Simulation summary

With r²SCAN on HSE06 geometries, we obtain for a defect pair of Ga replacing Al and a vacancy on the N sublattice (GaAl–VN) in AlN (charge +2, spin 1/2, about Cs symmetry, nucleus: Al with 3 N at 1.83 to 1.84 Å, 3.39 Å from the atom with the most spin, mean of 2 alike) an aluminum-27 nuclear quadrupole coupling eQV_zz/h of 23.6 MHz and an atomic spin population (Voronoi partitioning) of 0.179 electrons.